Computed values

[r2SCAN on r2SCAN+rVV10 geometries] clean surface of InGaZnO4 in the amorphous phase, surface Zn atom (bonded to 2 O, and to C of the adsorbate; 1.4 Å below the adsorbate-free surface's top heavy atom) beside the adsorbed product of the step AlMe2* → AlMe* + Me* (earlier: AlMe3 monomer dissociates at its bond to Me), adsorbed at an areal density of 0.86/nm² (remark: one small patch, and a learned potential made the glass; the product may have lower forms): Bader charge of Zn (ground state) = 1.15 e, Bader charge of Zn (with the core hole, counting its charge) = 1.72 e
[DFT-r2SCAN] B4 ZnO, pair made of Zn-site In and an O vacancy (InZn–VO), charge state +1 (remark: the vacancy's electrons may be shared out unevenly): Bader charge of Zn (mean over 3 atoms 2.4 Å from the defect's centre) = 1.10 e, Bader charge of O (mean over 3 atoms 2.6 Å from the defect's centre) = -1.27 e, Bader charge of O (one atom 3.0 Å from the defect's centre) = -1.27 e, Bader charge of Zn (one atom 3.2 Å from the defect's centre) = 1.27 e, Bader charge of O (mean over 3 atoms 3.3 Å from the defect's centre) = -1.27 e, Bader charge of O (mean over 2 atoms 3.7 Å from the defect's centre) = -1.27 e
[DFT-r2SCAN] TiC [Fm-3m, No. 225], interstitial Zn (Zn_i) diffusion: Bader charge of Zn (in the lowest state) = -0.27 e, magnetic moment of Zn (in the lowest state) = 0.0 μB, relaxation volume (in the lowest state) = 17.7 Å³, shortest Zn-C distance (in the lowest state) = 2.04 Å, shortest Zn-Ti distance (in the lowest state) = 2.37 Å
[r2SCAN+rVV10] single Zn atom on S-deficient freestanding monolayer 1H-WS2, two neighbouring S atoms removed from the top surface, landing site for approach from below: Bader charge of Zn = 0.07 e, Hirshfeld moment of Zn = 0.00 μB, net spin moment = 0 μB, shortest Zn-S distance = 3.31 Å